Compound  Case  Method  Remark  Result
amorphous SiO2 with a surface OH density of 4.1 nm⁻²  gain peak (mostly the O-H stretch of weakly hydrogen-bonded OH bonded to Si) in the infrared difference spectrum (after less before, reacting groups only, field normal to the surface, 20 cm-1 line width) of the step O-H* + SiHCl3 → O-SiHCl2* + HCl, computational cell 1.5 nm² in area  r2SCAN+rVV10  such values missed their lab check in r2SCAN+rVV10; one small patch, and a learned potential made the glass; the product may have lower forms  harmonic wavenumber 3700 cm^-1
otherwise H-terminated Si(110)  band of the bend of SiH bonded to three Si (mixed with the bend of SiH bonded to Ge and two Si; 2 modes per cell) at the reacting site after the step SiH2Cl2(g) → SiHCl2* + H* (at two bonded surface atoms (bare Ge and bare Ge)), computational cell 1.3 nm² in area  rev-vdW-DF2  the product may have lower forms  mean harmonic wavenumber weighted by IR intensity 614 cm^-1